PET-OMat-S (machine-learned potential) gives MgGeBi2 [P4/mmm] a lowest optical phonon at the zone centre (negative if imaginary) of -30.67 cm⁻¹.
PBEsol predicts that Cs4KCuO2Te [P4/mmm] has a lowest optical phonon at the zone centre (negative if imaginary) of 22.05 cm⁻¹.
PBEsol gives Ba2AuO2F [R-3m] a lowest optical phonon at the zone centre (negative if imaginary) of 44.86 cm⁻¹, a mean electronic relative permittivity of 3.765, a long-wavelength refractive index (mean over directions) of 1.940 and a birefringence (extraordinary less ordinary index) of -0.055.
PBEsol predicts that Cu2CdPbS3Te [Cm] has a lowest optical phonon at the zone centre (negative if imaginary) of 52.26 cm⁻¹.
PET-MAD-S 1.6+D3(BJ) (machine-learned potential) predicts that C20H14N2S6 [P21/c] (at 4.5 GPa) has a lowest optical phonon at the zone centre (negative if imaginary) of 48.07 cm⁻¹.
LDA gives SrCd2Bi2 [P-3m1] a lowest optical phonon at the zone centre (negative if imaginary) of 36.37 cm⁻¹.
r²SCAN gives Mn2Fe3Pt2Pd [Pmm2] (remark: not the ground state; doubtful: it relaxed to a cell whose proportions differ from the given one's by over 8%) a lowest optical phonon at the zone centre (negative if imaginary) of 102.6 cm⁻¹.
PBEsol gives Cd5HgS5Te [P3m1] a lowest optical phonon at the zone centre (negative if imaginary) of 20.57 cm⁻¹.